A Ga atom (bonded to 5 O at 1.88 to 1.99 Å) in amorphous In-Ga-Zn oxide (In:Ga:Zn = 3:2:1) (defect-free, quenched sample 4) was studied in HSE06 on r²SCAN geometries (remark: such values missed their lab check; a learned potential made the glass), where its NQCC C_Q for Ga-71 equals 25.4 MHz.
Within HSE06 on r²SCAN geometries, a Ga atom (bonded to 5 O; 3.43 Å from the defect) at an O vacancy holding two H (charge 0; as two H on metals; the missing O was bonded to 1 In and 2 Ga; nearest metals Ga at 2.0 Å, Ga at 2.2 Å, In at 2.3 Å, Ga at 2.8 Å and Ga at 3.5 Å) in amorphous In-Ga oxide (In:Ga = 1:2) (remark: such values missed their lab check; a learned potential made the glass; the sign means little, as η is near 1) is found to have a NQCC C_Q for Ga-71 of -23.2 MHz.
Within DFT-r2SCAN, a Ga atom (bonded to 4 O; 3.86 Å from the defect) at an O vacancy holding one H (charge +1; as H on metal; the missing O was bonded to 3 In; nearest metals In at 2.1 Å, In at 2.2 Å, In at 2.9 Å, In at 3.7 Å and In at 3.7 Å) in amorphous 4:1:1 indium-gallium-zinc oxide (remark: such values missed their lab check; a learned potential made the glass) is found to have a NQCC C_Q for Ga-71 of 21.9 MHz and a quadrupolar asymmetry parameter ηQ of 0.56.
A Ga atom (bonded to 4 O; 3.84 Å from the defect) at an O vacancy (charge 0; the missing O was bonded to 2 In and 2 Ga; nearest metals Ga at 1.0 Å, Ga at 2.2 Å, In at 2.2 Å, In at 2.8 Å and Ga at 3.2 Å) in amorphous indium-gallium oxide (1:5 In:Ga) was studied in DFT-r2SCAN (remark: such values missed their lab check; a learned potential made the glass; the sign means little, as η is near 1), where its NQCC C_Q for Ga-71 equals 21.2 MHz and its quadrupolar asymmetry parameter ηQ equals 0.93.
A Ga atom (bonded to 5 O; to 4 O without the defect; 3.21 Å from the defect) at interstitial H (charge -1; as H on metal; nearest metals Ga at 1.5 Å, Zn at 2.8 Å, Zn at 2.9 Å, Ga at 3.1 Å and Ga at 3.2 Å) in amorphous gallium-zinc oxide (1:1 Ga:Zn) was studied in DFT-r2SCAN (remark: such values missed their lab check; a learned potential made the glass; usually not the lowest form at this charge), where its NQCC C_Q for Ga-71 equals -15.6 MHz and its quadrupolar asymmetry parameter ηQ equals 0.72.
A Ga atom (bonded to 5 O; 3.63 Å from the defect) at an O vacancy holding one H (charge -1; as H on metal; the missing O was bonded to 1 In and 2 Ga; nearest metals In at 1.8 Å, Ga at 1.8 Å, Ga at 2.4 Å, Ga at 3.2 Å and Ga at 3.3 Å) in amorphous 1:4:1 indium-gallium-zinc oxide was studied in LAK on r²SCAN geometries (remark: such values missed their lab check; a learned potential made the glass; metals trap two of the electrons, and in HSE06 such forms are almost never as stable as charge +1), where its NQCC C_Q for Ga-71 equals -16.3 MHz.
Within LAK on r²SCAN geometries, a Ga atom (with a share of the trapped electrons; neighbours O at 1.88, 1.89, 2.12 and 2.14 Å; nearest metal In at 2.71 Å; 1.95 Å from the defect) at an O vacancy (charge 0; the missing O was bonded to 2 In and 2 Ga; nearest metals In at 1.9 Å, Ga at 1.9 Å, Ga at 2.4 Å, In at 2.4 Å and In at 3.6 Å) in amorphous 2:3:1 indium-gallium-zinc oxide (remark: such values missed their lab check; a learned potential made the glass) is found to have a NQCC C_Q for Ga-71 of -19.8 MHz and a quadrupolar asymmetry parameter ηQ of 0.71.
A Ga atom (bonded to 4 O at 1.82 to 1.86 Å) in amorphous form of Ga2O3 (defect-free, quenched sample 7) was studied in HSE06 on r²SCAN geometries (remark: such values missed their lab check; a learned potential made the glass; the sign means little, as η is near 1), where its NQCC C_Q for Ga-71 equals 11.3 MHz.